Compound	Symmetry	Method	Mass density [g/cm3]	ΔE vs. competing phases [meV/atom]	Crystal binding energy relative to isolated atoms [eV atom⁻¹]	lab value
ThOS	P4/nmm	r2SCAN	8.68	-103	7.27	density 8.78 g/cm³ (tetragonal)